DFT results

- tetragonal BaPbTi2O6 (I4mm, no. 107): hybrid DFT (HSE06) computed band gap 3.3 eV
- GaSe doped to 10^17.55 cm⁻³ with copper and grown at 800 °C with the anion chemical potential a fraction 1 of the way from the anion-poor to the anion-rich limit: VASP (PBEsol) (remark: in holes, at the solubility limit) log10 of the doping limit per cm³ 14.53
- SrLaGaO4 (I4mm): r²SCAN with spin-orbit coupling, ΔSCF scaled to measurement energy of Bi³⁺'s A band in absorption 3.96 eV
- cubic RbCaF3: DFT (r2SCAN) net moment 0.0 μB/atom
- Sc2MgZrSb4 (I4/mmm): DFT (r2SCAN) density 5.60 g/cm³, energy above competing phases 68 meV/atom, cohesive energy 4.02 eV/atom, states at Fermi level 0.17 per eV per atom
- HfN gate on 2.6 nm HfO2 with a 0.5 nm SiO2 interfacial layer (2 C + 1 N in the O plane, 1 C + 3 vacant in the 2nd plane): DFT (PBE) work of separation 5.04 J/m²
- Ge: germanium with 2 N and 1 Si added, in charge state +2, structure a2e41a: our DFT code (PBEsol) energy from the start -3.57 eV
- Sn incorporated into Al39Ga6In3N48: HSE (32% exact exchange) with Kumagai-Oba charge correction (+/−) depth 0.609 eV, correlation energy U -0.282 eV, optical ionisation energy 2.20 eV
- orthorhombic Mg2Cu2GaAl (Cmcm, no. 63): DFT (r2SCAN) volume 15 Å³/atom
- monoclinic Pd2Pt4Si3 (C2/m, no. 12): DFT (r2SCAN) net moment 0.0 μB/atom
- CuI, doped with 10^15.5 cm⁻³ Li, grown at 210 °C with anion share 0.8 and 10^0 bar of hydrogen: VASP (PBEsol with hybrid band edges) (remark: hydrogen from H2 or its compound with the anion, whichever gives it the lower chemical potential) log10 of the holes per cm³ 18.75, acceptor level 0.150 eV, log10 of the solubility per cm³ 21.19, supersaturation -0.545 eV
- 4H-SiC, doped with 10^18.1 cm⁻³ Al, grown at 1600 °C with anion share 1: HSE06 defect energies in mass action log10 of the holes per cm³ 17.12, log10 of the compensating charge per cm³ 12.1, supersaturation -0.968 eV